Computed values

DFT-r2SCAN predicts that IrPdSi (F-43m) has a density of 12.18 g/cm³, an energy above competing phases of 16 meV/atom, a cohesive energy of 5.93 eV/atom and a states at Fermi level of 0.34 per eV per atom.
evGW0 from r2SCAN gives Ba3SrGa2Sb2O12 (R3m) a least direct gap by evGW0 of 4.65 eV.